crystal	symmetry	case	functional	remark	result
α-cristobalite SiO2(101) slab bearing 4.9 single silanols (≡Si-OH) per square nanometer of surface	-	band of the Si-O stretch of O bonded to Hf and Si (one mode per cell) at the reacting site after the step Hf-O-H* + InMe3 → Hf-O-InMe2* + CH4 (earlier: HfCl4 binds at O-H and loses Cl as HCl, then H2O replaces the grafted group's Cl with OH, releasing HCl (three times)), lateral cell size 1.6 nm²	PBEsol	not checked against measurements; noisy force constants; the product may have lower forms; rough, from few k-points	in-plane IR intensity per cell (x + y) 110 km/mol
Na adatom on W(110)	-	-	transition-state theory on RPBE with r2SCAN+rVV10's prefactor	the same calculation in r2SCAN+rVV10 missed its lab check on barriers; only a scale, as the barrier is under 3 kT	hop frequency per pathway in the easiest direction at 25 °C 1.8e+11 s⁻¹; hop frequency per pathway in the easiest direction at 100 °C 2.6e+11 s⁻¹; hop frequency per pathway in the easiest direction at 250 °C 4e+11 s⁻¹; hop frequency per pathway in the easiest direction at 400 °C 5e+11 s⁻¹
hydroxylated monoclinic HfO2(-111) with terminal and bridging OH densities of 2.3 and 2.3 nm⁻² respectively	-	band of the skeletal bend at C bonded to Mo and O (mixed with the skeletal bend at Mo bonded to five C and O; skeletal bend at O bonded to C and Hf; the highest in wavenumber of 4 such; 2 modes per cell) at the reacting site after the step Mo(CO)6 → Mo(CO)5* + CO, lateral cell size 1.3 nm²	PBEsol	not checked against measurements; the product may have lower forms	infrared intensity per cell for polarization perpendicular to the surface 1.3 km/mol
gas-phase dissociative electron attachment e⁻ + Se(tBu)2 → Se(tBu)⁻ + tBu	-	-	PBE0-D3(BJ)//ωB97X-D3(BJ)	not checked against measurements	thermodynamic threshold (T = 0 K) 0.42 eV
beta-Si3N4 (0001) surface bearing 6.0 NH2 and 6.0 NH per nm²	-	etch step (*N)2(*NH)Si(NH2) + HF(g) + MeOH(g) → (*N)2(*NH)SiF + CH3OH(g) + NH3(g) (HF replacing NH2, with MeOH as the proton's relay), lateral cell area of 1.50 nm²	rev-vdW-DF2//r2SCAN+rVV10	r2SCAN+rVV10 missed its lab check on barriers	TS energy relative to separated reactants -0.18 eV; transition-state energy relative to the adsorbed products 1.49 eV
SiH2Cl adsorbed on Si-terminated NbSi2(10-12) precovered with 6.5 Br per nm²	-	1.53 nm² cell	rev-vdW-DF2	the surface itself rearranges	shortest Si–Nb bond length between adsorbate and surface 2.69 angstrom; nearest-neighbor distance from adsorbate Si to surface Si 2.80 angstrom; shortest H–Nb bond length between adsorbate and surface 1.87 angstrom; longest Si–H bond in the adsorbed species 1.69 angstrom; Si–Cl bond length in the adsorbate 2.12 angstrom
wurtzite aluminum nitride	-	Al interstitial, charge -1, C1 symmetry, atom: the defect's Al, with 2 N and 5 Al as neighbours	RPBE at r2SCAN's lattice	the structure may be metastable in r2SCAN; the structure changed as it relaxed	ω_E (stiffest axis, all other atoms clamped) 573 cm⁻¹
fourth first-order saddle point for rupture of the Si-O bond of the SiF3-OSiH3 cluster (a model of SiO2) by F⁻ in aqueous solution	-	1 further explicit water, etchant at 1 mol/L, associative path; at this point: Si-O breaks	B3LYP-D4/C-PCM	-	d(Si–O) for the bond to the leaving group 2.508 angstrom; abs(ν_imag) 44 cm⁻¹
Ru(0001) (clean)	-	band of the C-H stretch of CH3 bonded to Ru and Si (the higher in wavenumber of 2 such; 2 modes per cell) at the reacting site before the step SiMe3* → SiMe2* + Me* (earlier: SiMe3(NMe2) dissociates at its bond to NMe2), lateral cell size 1.0 nm²	rev-vdW-DF2	not checked against measurements	infrared intensity per cell for polarization perpendicular to the surface 9.6 km/mol
silicon carbodiimide nitride (Si2CN4)	Aea2	Cu replacing Si	r2SCAN with HSE06 band edges	this method missed its lab check on levels	E_ZPL (electron capture, initial charge -1) 3.13 eV; reorganisation energy λ for electron capture by a centre of charge -1 0.60 eV; mean phonon energy ħω for electron capture at q = -1 106 meV; classical barrier for electron capture by multiphonon emission at a center of charge -1 2.66 eV; emission FWHM at 300 K for electron capture in charge state -1 0.60 eV
Pt2Al3	P-3m1	free-standing 0.76 nm diameter [2-1-10] nanowire, 12 atoms per repeat, as Al7Pt5	PBEsol on rescaled r2SCAN geometries	not checked against measurements	E − E_bulk per atom (0 K, μ of excess atoms set to that of metallic Pt) 1.058 eV atom⁻¹; 0 K surface excess energy per nominal area with a metallic Pt reservoir for off-stoichiometric atoms 2.03 J m-2
Ni atom dissolved interstitially in amorphous GeSe	-	net charge +2, Fermi energy at midgap, cell average over ground-state sites	PBEsol on r2SCAN geometries	not checked against measurements; a learned potential made the glass	E_sol vs. bulk Ni -0.16 eV; solution energy relative to a free Ni atom -5.62 eV
La2Si2O7 in the amorphous state	-	reaction La-O + HBr → La-Br + H-O of one molecule with one La-O bond, at a representative 2.52 Å La–O bond, with the attacked La coordinated by 8 O, and the leaving O by 1 Si and 3 La at 96°, 113° and 125° to that bond	r2SCAN+rVV10	a learned potential made the glass; other bonds change too; the molecule falls apart with no barrier; the attacked bond doesn't fully break	ZPE correction to ΔE_rxn (relative to the separated gas molecule and glass) 0.18 eV
gaseous BH3(OMe2)	-	name: (dimethyl ether)trihydridoboron	G0W0@ωB97X-D3(BJ)//ωB97X-D3(BJ)	-	binding energy of the occupied level numbered 1 from the HOMO, degenerate sets counted once 10.8 eV; binding energy of the occupied level numbered 2 from the HOMO, degenerate sets counted once 11.1 eV; binding energy of the occupied level numbered 3 from the HOMO, degenerate sets counted once 12.5 eV; binding energy of the occupied level numbered 4 from the HOMO, degenerate sets counted once 13.8 eV; binding energy of the occupied level numbered 5 from the HOMO, degenerate sets counted once 14.8 eV; binding energy of the occupied level numbered 6 from the HOMO, degenerate sets counted once 15.4 eV
Ir atom dissolved interstitially in amorphous GeS2	-	defect charge 0, energetically preferred site of each cell, arithmetic mean over cells	r2SCAN	a learned potential made the glass; the guest binds to a flaw of the glass in some cells	Bader charge of Ir 0.03 e; total magnetic moment 1 μ_B
4H-SiC	P63mc	B on C's site next to Ga on Si's site, 4H polytype, charge -1, spin 1/2, on the hexagonal site of Si and the quasi-cubic site of C, about Cs symmetry, nucleus: C with 3 Si at 1.85 Å and 1 Ga at 1.98 Å, 3.31 Å from the atom with the most spin	HSE06	-	smallest-magnitude principal value of the ¹³C hyperfine tensor 3.17 MHz; ¹³C hyperfine principal value A_2 (intermediate in magnitude) 3.56 MHz; principal ¹³C hyperfine coupling constant of largest magnitude 15.2 MHz; core contribution to A_iso(¹³C) -3.86 MHz